Calculated properties

Ba2Np3S8 (space group C2/m) by r2SCAN+rVV10 shifted to the HSE06 gap → n(589 nm) for E ⊥ bc 2.31, index of refraction along c at a wavelength of 589 nm 2.69, n (E ∥ b, λ = 589 nm) 2.72
orthorhombic Ga3CaSr (space group Cmcm) by DFT (r2SCAN) → DOS at EF 0.47 per eV per atom
tetragonal AlSr4Sb4 (space group P4_2/nmc) by r2SCAN+rVV10 → Al quadrupolar coupling constant CQ (absolute value) 0.959 MHz, highest zero-field quadrupole resonance frequency of the Al nuclei 0.288 MHz, antimony electric field gradient (Vzz) 13.9 ×10²¹ V/m², EFG asymmetry (Sb) 0.34, Sb quadrupolar coupling constant CQ (absolute value) 183 MHz, highest zero-field quadrupole resonance frequency of the Sb nuclei 53.7 MHz
hexagonal GeNb4Se8 (space group P6_3/mmc) by DFT (r2SCAN) → ρλ along the worst axis 150 ×10⁻¹⁶ Ω m²
tetragonal ordered Zr0.5Ti0.5Mn (space group P4/mmm) by DFT (r2SCAN) → elastic shear modulus 33.4 GPa, modulus of elasticity in tension 87.6 GPa, Poisson ratio (ν) 0.31, calculated density 6.13 g/cm^3, bulk modulus (K) 77.4 GPa, universal elastic anisotropy index 0.85
monoclinic Au2PdSr6N (space group P2_1/c) by DFT (r2SCAN) → density of states at the Fermi energy including spin-orbit interaction 0.62 per eV per atom
orthorhombic Sn2Pd2Ba3 (space group Pbcm), 119Sn Mössbauer spectrum by DFT (r2SCAN) → mean isomer shift δ with respect to CaSnO3 or SnO2 1.88 mm/s
trigonal ordered Cs1.5Na0.5ZnF4 (space group P-3m1) by DFT (r2SCAN) → cesium 5p occupation number per atom 5.9, barycentre of the filled part of the Cs 5p band referenced to the valence band edge Ev -4.91 eV, zinc 3d occupation number per atom 9.9, barycentre of the filled part of the Zn 3d band referenced to the valence band edge Ev -2.62 eV, fluorine 2p occupation number per atom 5.8, barycentre of the filled part of the F 2p band referenced to the valence band edge Ev -1.36 eV
hexagonal NiPuAs (space group P6_3/mmc) by DFT (r2SCAN) → magnetization M 1.7 Bohr magnetons per atom
rhombohedral SnGaSe (space group R-3m) by r2SCAN+rVV10 → ρλ along the worst axis 118 ×10⁻¹⁶ Ω m²
La2RhAuZn (space group P21/m) by DFT (r2SCAN) → DOS at EF 0.59 per eV per atom
cubic Au4PdSr (space group F-43m) by DFT (r2SCAN) → imaginary part of the dielectric constant due to interband transitions at 0.5 eV 0.07, imaginary part of the dielectric constant due to interband transitions at 0.75 eV 9.8, imaginary part of the dielectric constant due to interband transitions at 1 eV 67, imaginary part of the dielectric constant due to interband transitions at 1.25 eV 59, imaginary part of the dielectric constant due to interband transitions at 1.5 eV 29, imaginary part of the dielectric constant due to interband transitions at 2 eV 12
rhombohedral Sn2Li5 (space group R-3m) by DFT (r2SCAN) → imaginary part of the dielectric constant due to interband transitions at 3 eV 16, imaginary part of the dielectric constant due to interband transitions at 5 eV 5.0
rhombohedral Bi6AuAg (space group R-3) by r2SCAN+rVV10 → Ag 4d contribution to N(EF) in states per eV per Ag atom 0.062, Au 5d contribution to N(EF) in states per eV per Au atom 0.086, Bi 6s contribution to N(EF) in states per eV per Bi atom 0.031, Bi 6p contribution to N(EF) in states per eV per Bi atom 0.58
HfTiGa2 (space group P4/mmm) by DFT (r2SCAN) → plasma energy ħω_p 4.68 eV, Fermi velocity vF (rms) 5.18 ×10⁵ m/s, figure of merit ρ0λ 12.5 ×10⁻¹⁶ Ω m², smallest intraband plasma frequency 4.30 eV, ωp,max 4.86 eV, best-axis ρλ 12.0 ×10⁻¹⁶ Ω m²
hexagonal ZnCaSi (space group P6_3/mmc) by DFT (r2SCAN) → elastic shear modulus 49.5 GPa, modulus of elasticity in tension 117 GPa, Poisson ratio (ν) 0.18, calculated density 3.51 g/cm^3, bulk modulus (K) 56.1 GPa, universal elastic anisotropy index 0.74